Simulation summary

GFN1-xTB (tight binding) gives a neutral Se-on-S antisite (site 2 of 7) in NbW3S7Se (space group P3m1) (36-atom cell) an electronic DOS in a window of about ±0.4 eV centered on the Fermi energy of 0.277 states/eV per atom.